Calculated properties

GGA-PBEsol run on Ba3O2P2Se6 (space group P-3m1), +0.75% equibiaxial strain in (0001) finished: energy difference ΔE with respect to the unstrained lattice = 0.480 meV/atom, average in-plane stress (tensile positive) = 0.376 GPa
r²SCAN run on ilmenite-type MgGeO3 (space group R-3), +3% biaxial strain in the (10-10) plane finished: energy difference ΔE with respect to the unstrained lattice = 18.47 meV/atom, average in-plane stress (tensile positive) = 9.695 GPa
r²SCAN run on MgZnSe2 (space group R-3m), +1% biaxial strain in the (0001) plane finished: energy difference ΔE with respect to the unstrained lattice = 1.780 meV/atom, average in-plane stress (tensile positive) = 1.501 GPa
PET-MAD-S 1.6 (machine-learned potential) run on AsGe2Ti3Zr3 (space group P-62m), +2% equibiaxial strain in (0001) finished: energy difference ΔE with respect to the unstrained lattice = 7.870 meV/atom, average in-plane stress (tensile positive) = 3.322 GPa
GGA-PBEsol run on BGa3P4 (space group P-4m2), +1.5% equibiaxial strain in (001) finished: energy difference ΔE with respect to the unstrained lattice = 4.153 meV/atom, average in-plane stress (tensile positive) = 2.451 GPa
rigid-ion Morse (force field) run on B1 OSr, under uniaxial strain of -1.6% in the [111] direction finished: energy difference ΔE with respect to the unstrained lattice = 1.008 meV/atom, axial stress under uniaxial loading (tensile positive) = -1.160 GPa
r²SCAN run on Fr2NbSeCl5 (space group I4mm), -1.5% uniaxial strain along [001] finished: energy difference ΔE with respect to the unstrained lattice = 0.295 meV/atom, axial stress under uniaxial loading (tensile positive) = -0.179 GPa
GGA-PBEsol run on cooperite (PtS), under +2.25% shear between [001] and [100] finished: energy difference ΔE with respect to the unstrained lattice = 0.810 meV/atom, τ = 0.632 GPa
SevenNet-0 (machine-learned potential) run on AlBiO3 (space group C2/m), +2% biaxial strain in the (001) plane, other dimensions held finished: energy difference ΔE with respect to the unstrained lattice = 6.616 meV/atom, average in-plane stress (tensile positive) = 4.057 GPa
PET-OMat-S (machine-learned potential) run on CdHgMg2Te6Zn2 (space group P2), -2.4% equibiaxial strain in (001) finished: energy difference ΔE with respect to the unstrained lattice = 8.708 meV/atom, average in-plane stress (tensile positive) = -1.982 GPa
r²SCAN run on O10Sr4Ti3 (space group I4/mmm), +1.6% equibiaxial strain in (110) finished: energy difference ΔE with respect to the unstrained lattice = 6.487 meV/atom, average in-plane stress (tensile positive) = 4.992 GPa
MACE-MPA-0 (machine-learned potential) run on ZnZr5 (space group P-62m), under +2.25% shear between [1-100] and [11-20] finished: energy difference ΔE with respect to the unstrained lattice = 0.814 meV/atom, τ = 0.530 GPa
PET-OMAD-S (machine-learned potential) run on SSeZn2 (space group P-4m2), +0.8% equibiaxial strain in (001) finished: energy difference ΔE with respect to the unstrained lattice = 0.684 meV/atom, average in-plane stress (tensile positive) = 0.654 GPa
PET-OMAD-S (machine-learned potential) run on HfTiN2O (space group I4mm), -0.8% biaxial strain in the (110) plane finished: energy difference ΔE with respect to the unstrained lattice = 2.194 meV/atom, average in-plane stress (tensile positive) = -2.882 GPa
HSEsol+SOC run on Ga3InP3Sb (space group P3m1), -1.6% equibiaxial strain in (11-20) finished: energy difference ΔE with respect to the unstrained lattice = 6.249 meV/atom, average in-plane stress (tensile positive) = -2.727 GPa
Stillinger-Weber (force field) run on Zn3TeS2 (space group I212121), +2% biaxial strain in the (001) plane finished: energy difference ΔE with respect to the unstrained lattice = 5.186 meV/atom, average in-plane stress (tensile positive) = 1.688 GPa